[r2SCAN+SOC] ScAl2CON (R-3m), mobile electrons (remark: The undoped crystal's own electrons and holes change the coefficient by 10 μV/K or more up to 10¹⁹ per cm³ at 600 K and up to 10²⁰ at 900 K, and the second set's often at heavier doping and lower temperature too. Those values, of which some even have their sign reversed, hang on the gap, and on giving electrons and holes the same relaxation time. r2SCAN usually makes a gap too narrow. HSE06 gives these bands a gap of 1.08 eV): Seebeck coefficient at 300 K (doping 1e+18 per cm³) = -627 μV/K, Seebeck coefficient at 300 K (doping 1e+19 per cm³) = -431 μV/K, Seebeck coefficient at 300 K (doping 1e+20 per cm³) = -240 μV/K, Seebeck coefficient at 300 K (doping 1e+21 per cm³) = -89 μV/K
[PBEsol+U] CuSnF6 (P-1) (remark: without LO-TO splitting): top optical phonon = 601 cm-1
[r2SCAN+rVV10] alpha-PtO2 (P-3m1): vibrational free energy (50 K) = 80 meV/atom, vibrational free energy (100 K) = 78 meV/atom, vibrational free energy (200 K) = 71 meV/atom, vibrational free energy (298 K) = 58 meV/atom, vibrational free energy (600 K) = -15 meV/atom, vibrational free energy (1000 K) = -166 meV/atom
[r²SCAN] Y2InSbO7 (Imma): rms displacement along one axis at 0 K (Y) = 0.039 Å, rms displacement along one axis at 0 K (In) = 0.031 Å, rms displacement along one axis at 0 K (Sb) = 0.027 Å, rms displacement along one axis at 0 K (O) = 0.056 Å
[r2SCAN+SOC] C10H12N2O4Zn (P2/c), electrons (remark: The electrons are so heavy that they may hop rather than move in bands, which the calculation assumes): Seebeck coefficient at 900 K (doping 1e+18 per cm³) = -764 μV/K, Seebeck coefficient at 900 K (doping 1e+19 per cm³) = -565 μV/K, Seebeck coefficient at 900 K (doping 1e+20 per cm³) = -366 μV/K, Seebeck coefficient at 900 K (doping 1e+21 per cm³) = -160 μV/K
[r²SCAN] MgS (R3m), at 600 K: frequency below which heat is carried in 100 nm grains (50%) = 113 cm-1, frequency below which heat is carried in 100 nm grains (90%) = 213 cm-1
[r2SCAN+SOC] Ag2HgSiSe4 (I-42m), mobile electrons (remark: The undoped crystal's own electrons and holes change the coefficient by 10 μV/K or more up to 10¹⁸ per cm³ at 600 K and up to 10¹⁹ at 900 K, and the second set's often at heavier doping and lower temperature too. Those values hang on the gap, and on giving electrons and holes the same relaxation time. r2SCAN usually makes a gap too narrow. HSE06 gives these bands a gap of 0.94 eV): Seebeck coefficient at 900 K (doping 1e+18 per cm³) = -149 μV/K, Seebeck coefficient at 900 K (doping 1e+19 per cm³) = -158 μV/K, Seebeck coefficient at 900 K (doping 1e+20 per cm³) = -99 μV/K
[r²SCAN] Ge2B2O5 (P1) (remark: signs depend on the cell's orientation): second-harmonic coefficient (d12) = -1.39 pm/V, second-harmonic coefficient (d13) = 1.23 pm/V, second-harmonic coefficient (d33) = -1.06 pm/V, second-harmonic coefficient (d11) = 0.88 pm/V, second-harmonic coefficient (d16) = 0.88 pm/V, second-harmonic coefficient (d22) = -0.82 pm/V
[r2SCAN+SOC] 2-MnP4 (P-1), mobile electrons (remark: The undoped crystal's own electrons and holes change the coefficient by 10 μV/K or more up to 10¹⁸ per cm³ at 600 K and up to 10¹⁹ at 900 K, and the second set's often at heavier doping and lower temperature too. Those values hang on the gap, and on giving electrons and holes the same relaxation time. r2SCAN usually makes a gap too narrow. HSE06 gives these bands a gap of 1.52 eV): Seebeck coefficient at 900 K (doping 1e+18 per cm³) = -70 μV/K, Seebeck coefficient at 900 K (doping 1e+19 per cm³) = -278 μV/K, Seebeck coefficient at 900 K (doping 1e+20 per cm³) = -373 μV/K, Seebeck coefficient at 900 K (doping 1e+21 per cm³) = -193 μV/K
[r2SCAN+rVV10] BaCaMgSbP (Cmc2_1): mean on site force constant (Ba) = 66 N/m, mean on site force constant (Ca) = 70 N/m, mean on site force constant (Mg) = 81 N/m, mean on site force constant (Sb) = 89 N/m, mean on site force constant (P) = 92 N/m
[r²SCAN] Ag2Mg3F8 (C2/m), at 300 K: median speed (heat carriers along the worst direction) = 1.4 km/s, median lifetime (heat carriers along the worst direction) = 6.0 ps
[r²SCAN] CdAl4As4Se (R3m), at 300 K: cubic forces at classical thermal displacements percent of harmonic = 17, four phonon percent of heat carrying phonons scattering = 16, tunnelling percent of conductivity = 1